Simulation summary

At the harmonic transition-state theory on rev-vdW-DF2 level, the elementary step *MoO2I2 + *BH2 → *MoO2I + *BH2I on the Mo(111) surface (remark: this method missed its lab check on barriers; a bond is so stretched that an adsorbate may be little more than its pieces; the path's real top is probably higher; only an estimate, as no saddle converged) shows a log10 of the forward rate constant in s⁻¹ (200 °C, per site at unit coverages) of -25.1, a log10 of the forward rate constant in s⁻¹ (300 °C, per site at unit coverages) of -18.1 and a log10 of the forward rate constant in s⁻¹ (400 °C, per site at unit coverages) of -13.1.
At the harmonic transition-state theory on optB88-vdW//rev-vdW-DF2 level, the reaction AlCpI* → AlI* + (Cp)* on Al/Ir-terminated IrAl(110) (remark: the same calculation in rev-vdW-DF2 missed its lab check on barriers; an adsorbate's ring lies on the surface, and has nearly left its metal; DFT didn't follow the whole path) shows a log10 of the forward rate constant in s⁻¹ (200 °C) of 5.8, a log10 of the forward rate constant in s⁻¹ (300 °C) of 7.3 and a log10 of the forward rate constant in s⁻¹ (400 °C) of 8.4.
At the harmonic transition-state theory on RPBE//rev-vdW-DF2 level, the reaction Hf(N(CH3)2)(NH2)(Cp)* → Hf(HN(CH3)2)Cp(NH)* on Hf/N-terminated HfN(100) shows a log10 of the forward rate constant in s⁻¹ (200 °C) of -4.6, a log10 of the forward rate constant in s⁻¹ (300 °C) of -1.5, a log10 of the forward rate constant in s⁻¹ (400 °C) of 0.8 and a log10 of the backward rate constant in s⁻¹ (300 °C) of 7.6.
According to harmonic transition-state theory on r²SCAN+rVV10//rev-vdW-DF2, the reaction TiCpCl3* + Si* → TiCpCl2* + SiCl* on Si/Ti-terminated C54-TiSi2(131) (axes a < b < c) (remark: the same calculation in rev-vdW-DF2 missed its lab check on barriers; the barrier may be too low, as DFT didn't follow the whole path) has a log10 of the forward rate constant in s⁻¹ (200 °C, per site at unit coverages) of 4.7, a log10 of the forward rate constant in s⁻¹ (300 °C, per site at unit coverages) of 6.0, a log10 of the forward rate constant in s⁻¹ (400 °C, per site at unit coverages) of 6.9 and a log10 of the backward rate constant in s⁻¹ (300 °C, per site at unit coverages) of 0.7.
At the harmonic transition-state theory on r²SCAN+rVV10//rev-vdW-DF2 level, the reaction SiH3CH3* → CH3* + SiH3* on Si-terminated tetragonal MoSi2(112) precovered with 6.5 CH3 per nm² (1.24 nm² cell) (remark: the same calculation in rev-vdW-DF2 missed its lab check on clean surfaces' barriers; the surface itself rearranges; the layer rearranges into a lower form than its reference; the layer has a lower arrangement that the search missed; the barrier may be far too high, as the path may not begin at the reactant's lowest pose; counts from the reactant's rearranged layer; the top may be too high, as its layer is in a higher form than the reactant's; may include a further rebuilding of the surface) shows a log10 of the forward rate constant in s⁻¹ (200 °C) of -21.1, a log10 of the forward rate constant in s⁻¹ (300 °C) of -15.5 and a log10 of the forward rate constant in s⁻¹ (400 °C) of -11.7.
At the harmonic transition-state theory on RPBE//rev-vdW-DF2 level, the reaction Zr(CH3)2(Cp)* → Zr(CH3)(Cp)* + CH3* on Al-terminated D023-ZrAl3(110) shows a log10 of the forward rate constant in s⁻¹ (200 °C) of 10.5, a log10 of the forward rate constant in s⁻¹ (300 °C) of 10.9, a log10 of the forward rate constant in s⁻¹ (400 °C) of 11.2 and a log10 of the backward rate constant in s⁻¹ (300 °C, per site at unit coverages) of 5.2.
At the harmonic transition-state theory on r²SCAN+rVV10//rev-vdW-DF2 level, the reaction Mo((CH3)3CN)2(N(CH3)2)* → Mo((CH3)3CN)(N(CH3)2)* + (CH3)3CN* on Si-terminated Mo5Si3(110) (remark: the same calculation in rev-vdW-DF2 missed its lab check on barriers) shows a log10 of the forward rate constant in s⁻¹ (200 °C) of 12.7, a log10 of the forward rate constant in s⁻¹ (300 °C) of 12.7 and a log10 of the forward rate constant in s⁻¹ (400 °C) of 12.8.
According to harmonic transition-state theory on optB88-vdW//rev-vdW-DF2, the reaction NHN* → NH* + N* on Ir(100) (remark: the same calculation in rev-vdW-DF2 missed its lab check on barriers) has a log10 of the forward rate constant in s⁻¹ (200 °C) of 8.7, a log10 of the forward rate constant in s⁻¹ (300 °C) of 9.5, a log10 of the forward rate constant in s⁻¹ (400 °C) of 10.1 and a log10 of the backward rate constant in s⁻¹ (300 °C, per site at unit coverages) of 5.1.